Formula; Space group; Functional; Result
RbCrHfF₇; Amm2; r2SCAN+U; calculated minimum direct energy gap 2.32 eV
alpha-AgVO₃; C2/c; HSE06; calculated minimum direct energy gap 3.18 eV
Ruddlesden-Popper Sr₃Mn₂O₇; -; r2SCAN+rVV10; calculated minimum direct energy gap 1.17 eV
KLi₂CuO₂; C2/m; HSE06; calculated minimum direct energy gap 4.17 eV
CsLi₃Mn₄Sb₄; I4mm; r2SCAN+rVV10; calculated minimum direct energy gap 0.53 eV
Cs₃SbTe₄; I4̄3m; HSE06; calculated minimum direct energy gap 1.64 eV
InSBr; P2₁/c; r2SCAN; calculated minimum direct energy gap 2.83 eV
P₂O₂F₄; P1̄; HSE06; calculated minimum direct energy gap 6.93 eV
Cs₂NaBF₆; Fm3̄m; HSE06; calculated minimum direct energy gap 8.36 eV
LiAlF₄; F4̄3m; HSE06; "calculated minimum direct energy gap 9.26 eV; density ρ 1.35 g cm⁻³; energy relative to the most stable decomposition products 61 meV/atom"
ScIO₅; P1̄; HSE06; calculated minimum direct energy gap 3.65 eV
NaFeO₂; P6₃/mmc; r2SCAN+rVV10; calculated minimum direct energy gap 1.10 eV